First-principles data

Al₂VO₅ (Cmcm), (0 1 0) facet, film thickness 9.3 Å by PBEsol => net spin moment 0.12 Bohr magnetons per atom